We ran r2SCAN on the (001) surface plane of Sc3Co (Cmcm, #63) (ISPIN = 1) and found that its surface energy is 1.1 J/m².

When a neutral Al vacancy in Ta2AlC (P63/mmc) (Al-rich) is calculated with LDA, the defect formation energy is 3.1 eV.

We ran the study of adsorption in HSE06+D4 (starting from r²SCAN's structures) on the (10-14) surface of HfZrN2 (R-3m) and found that its adsorption energy of O by HSE06+D4 is -0.93 eV.

When HfTi3 (P63/mmc, #194) is calculated with PBEsol, the volume is 18 Å³ per atom.

We ran r2SCAN on the (001) surface plane of SrNiAl4 (Pmma, #51) (remark: on (001), N next to Sr, H to Al and Sr) and found that its barrier to splitting adsorbed NH3 in r2SCAN is 0.80 eV, its barrier to splitting gaseous NH3 in r2SCAN is 0.07 eV, its energy of NH3's fragments side by side in r2SCAN is -1.45 eV and its transition-state energy for splitting NH3 in r2SCAN is 0.065 eV.

When orthorhombic CrVO4 (Cmcm, #63) is calculated with r2SCAN, the net moment is 0.0 μB per atom.

When Ga2GeSe (P-4m2, #115) is calculated with r²SCAN+rVV10, the shear modulus is 37 GPa and the Young's modulus is 94 GPa.

We ran r2SCAN on Mn5Ga2Sn (I4/mmm) and found that its energy of formation is -0.1 eV per atom.

We ran r²SCAN+rVV10 on Cd12Zn3SnSe16 (I-43m, #217) and found that its density is 5.50 g/cm³, its energy above competing phases is 37 meV/atom and its cohesive energy is 2.81 eV/atom.

We ran r2SCAN on CrSi23O48 (C2) and found that its volume is 13 Å³ per atom.

We ran PBEsol, at the ground state's structure on Gd2ZrO5 (Cmcm, #63) and found that its estimated depth of Ce³⁺'s 5d level below the conduction band is -0.08 eV.

We ran r2SCAN on the (110) surface of PdPt6Cu (Fm-3m) and found that its surface energy is 1.9 J/m².

When the (001) surface plane of Tb2PdGe2 (C2/m, #12) is calculated with r2SCAN, the surface energy is 1.2 J/m².

When PdZr7Ge8O32 (C2) is calculated with HSE06, the theoretical band gap is 2.4 eV.

We ran HSE06 on Ga3SiCN3 (Pmn21, #31) and found that its theoretical band gap is 3.5 eV.

We ran r2SCAN on the (110) surface plane of defect chalcopyrite ZnIn2Se4 (remark: may be polar) and found that its surface energy is 0.6 J/m².

We ran r2SCAN on a neutral missing O atom in calcite-type ScBO3 and found that its change of the net moment by a vacancy is 0.00 μB.

When In2SbP (P-4m2) is calculated with r2SCAN, the density is 5.25 g/cm³, the energy above competing phases is 54 meV/atom and the cohesive energy is 2.94 eV/atom.

We ran r2SCAN on Ni3In7 (Im-3m, #229) and found that its shear modulus is 48 GPa and its Young's modulus is 121 GPa.

When GeSiO4 (P3121, #152) is calculated with HSE06, the theoretical least direct gap is 6.59 eV, the theoretical band gap with spin-orbit coupling is 6.49 eV, the density is 3.39 g/cm³ and the energy above competing phases is 21 meV/atom.

We ran r2SCAN on Ca4ZnO5 (I4) and found that its theoretical band gap is 3.9 eV.

When GdIr2B2 (Fddd, #70) is calculated with r2SCAN, the density is 12.74 g/cm³, the energy above competing phases is -36 meV/atom, the cohesive energy is 6.95 eV/atom and the states at Fermi level is 0.44 per eV per atom.

When Na2AgSb (Cmcm, #63) is calculated with an optimally tuned hybrid (PBE-based), the tuned share of exact exchange at short range is 36.9 % and the spread of the Wannier function that it's tuned on is 3.73 Å².

We ran r2SCAN on MgRuSn2 (Cmcm, #63) and found that its volume is 20 Å³ per atom.